Computed values

## Si(001)-(2×1):H surface, apart from the reacting sites, reaction SnH3* → SnH* + H2(g) (elimination from an adsorbed fragment; the group's H leaves with one of its own H atoms) at the two atoms of one dimer (Si-SnH3 and Si-H), 2.36 nm² cell
transition-state theory on RPBE//r2SCAN+rVV10 results
remark: not checked against measurements; a higher saddle may lie on the way; a lower path may exist; the surface rearranged as it relaxed
log10 of the rate constant in s⁻¹ at 400 °C: 4.1
log10 of the rate constant in s⁻¹ at 600 °C: 6.1
log10 of the rate constant in s⁻¹ at 800 °C: 7.4
log10 of the rate constant in s⁻¹ at 1000 °C: 8.2

## α-cristobalite SiO₂(101) terminated by 4.9 non-geminal single silanol groups per nm², reaction O-BCl2* + NH3 → O-BCl(NH2)* + HCl (co-reactant's ligand exchange; following O-H* + BCl3 → O-BCl2* + HCl; the grafted B is bonded to one O of the surface), 1.63 nm² cell
transition-state theory on r2SCAN+rVV10 results
remark: this method missed its lab check on barriers; the products lie above the transition state
lg(k/s⁻¹), adsorbed state → TS, at 100 °C: 0.4
lg(k/s⁻¹), adsorbed state → TS, at 200 °C: 3.1
lg(k/s⁻¹), adsorbed state → TS, at 300 °C: 4.9
lg(k/s⁻¹), adsorbed state → TS, at 400 °C: 6.2